Simulation summary

We ran LDA on triclinic Ga4Al2PBi3Sb2 in #1 (remark: doubtful: it includes the strain energy of another functional's geometry) and found that its energy of mixing from Ga4Al2PSb5 and Ga4Al2PBi5 in the R3 structure is -3.076 meV/atom.